First-principles data

| Crystal | Symmetry | Theory | Calculated band gap [eV] |
|---|---|---|---|
| Sc$_4$As$_3$S | Cmmm, no. 65 | DFT-HSE06 | 0.0 |